Simulation summary

| compound | space group | method | remark | formation energy [eV/atom] |
|---|---|---|---|---|
| cubic ScNiZnAl | F-43m | mBEEF | - | -0.5 |
| Cr4Zn2CAs | P-3m1 | LDA | doubtful: it includes the strain energy of another functional's geometry | 0.1 |